With binary-encounter-Bethe (BEB) theory on G0W0 levels//ωB97X-D3(BJ), we obtain for gaseous CF3O (name: trifluoromethoxy radical) (remark: this method missed its lab check) a peak electron-impact total ionization cross section (TICS) of 6.23 Å².